Formula, Functional, Remark, Result
Ru(10-10) contact on CdCl2(0001), r²SCAN+rVV10 with HSE06 band edges, this method failed a lab check: a barrier's change between two metals on one substrate, electron barrier height 1.07 eV; hole barrier height 3.79 eV
"Al(100) contact on K2S(111), fit 2", r²SCAN+rVV10 with HSE06 band edges, this method failed a lab check: a barrier's change between two metals on one substrate, electron barrier height 2.66 eV; hole barrier height 0.697 eV
Ti2O(0001) contact on MgS(100), r²SCAN+rVV10 with HSE06 band edges, this method failed a lab check: a barrier's change between two metals on one substrate, electron barrier height 0.0668 eV; hole barrier height 3.77 eV
Ir(111) on CaF2(110) (fluorite structure), r²SCAN+rVV10 with HSE06 band edges, -, electron barrier height 5.25 eV
Ir(111) bonded to SnO2-terminated BaSnO3(001) (cubic perovskite type), r²SCAN+rVV10 with HSE06 band edges, -, electron barrier height 0.253 eV
Ru(10-11) contact on ScPO4(110), r²SCAN+rVV10 with HSE06 band edges, this method failed a lab check: a barrier's change between two metals on one substrate, electron barrier height 2.21 eV; hole barrier height 4.50 eV
TaO2(110) contact on Ge(100), r²SCAN+rVV10 with HSE06 band edges, this method failed a lab check: a barrier's change between two metals on one substrate, electron barrier height 0.888 eV; hole barrier height -0.217 eV
interface between AlYO3 and 4H-SiC, r²SCAN with hybrid band edges, a learned potential made the glass; this method failed a lab check: barrier for electrons, CBO (AlYO3 relative to 4H-SiC) 0.701 eV